Calculated properties

* Cu5Rh2 (P-1), Au_Cu (next to 8 Cu and 4 Rh), site fraction 1/20: optPBE-vdW density of states within about 0.4 eV of the Fermi level 0.969 states/eV per atom